Computed values

compound	space group	theory	remark	formation enthalpy [eV/atom]
PdAuGa2	P4/mmm	SevenNet-l3i5 (machine-learned potential)	doubtful: it relaxed to a cell whose proportions differ from the given one's by over 8%	-0.30